PBEsol predicts that Cu replacing Ni at a (011) twin boundary in NiSi (MnP-type) (1.51 solute atoms per nm²) (remark: not checked against measurements) has an E_seg (best site, relative to the matching site in bulk NiSi, negative if bound) of -0.27 eV.